First-principles data

We ran HSE06 on r²SCAN geometries on a Ga atom (bonded to 4 O at 1.84 to 1.89 Å) (the highest in coupling of 3 such) in amorphous ternary oxide containing indium and gallium in a mole ratio of 1 to 5 (quenched structure 3, no defects) (remark: such values missed their lab check; a learned potential made the glass) and found that its ⁷¹Ga quadrupole coupling constant (C_Q) is 13.0 MHz. We ran r2SCAN meta-GGA on a Ga atom (bonded to 4 O; 3.23 Å from the defect) at an O vacancy (charge +2; the missing O was bonded to 1 In and 2 Ga; nearest metals Ga at 2.6 Å, In at 2.6 Å, Ga at 2.8 Å, Ga at 3.0 Å and Ga at 3.2 Å) in In-Ga-Zn oxide (amorphous, 1:4:1 metal atomic ratio) (remark: such values missed their lab check; a learned potential made the glass) and found that its ⁷¹Ga quadrupole coupling constant (C_Q) is -11.0 MHz and its η_Q is 0.47. We ran LAK on r²SCAN geometries on a Ga atom (bonded to 4 O; 3.97 Å from the defect) at interstitial H (charge -1; as a hydroxyl; nearest metals Ga at 2.4 Å, Zn at 2.5 Å, Zn at 3.1 Å, Ga at 3.1 Å and Zn at 3.2 Å) in amorphous Ga-Zn oxide (Ga:Zn = 2:1) (remark: such values missed their lab check; a learned potential made the glass; it may ionize in a larger cell; metals trap two of the electrons) and found that its ⁷¹Ga quadrupole coupling constant (C_Q) is 20.7 MHz. When a Ga atom (bonded to 4 O; 3.12 Å from the defect) (the higher in coupling of 2 such) at an O vacancy holding one H (charge -1; as H on metal; the missing O was bonded to 2 Ga and 1 Zn; nearest metals Ga at 1.6 Å, Ga at 1.6 Å, Zn at 2.3 Å, Ga at 2.9 Å and Ga at 3.1 Å) in amorphous ternary oxide containing gallium and zinc in a mole ratio of 5 to 1 is calculated with HSE06 on r²SCAN geometries (remark: such values missed their lab check; a learned potential made the glass; metals trap two of the electrons), the ⁷¹Ga quadrupole coupling constant (C_Q) is 15.2 MHz. When a Ga atom (bonded to 5 O at 1.87 to 2.05 Å) (the lower in coupling of 2 such) in glassy Ga₂O₃ (quenched structure 8, no defects) is calculated with r2SCAN meta-GGA (remark: such values missed their lab check; a learned potential made the glass), the ⁷¹Ga quadrupole coupling constant (C_Q) is 9.2 MHz and the η_Q is 0.44.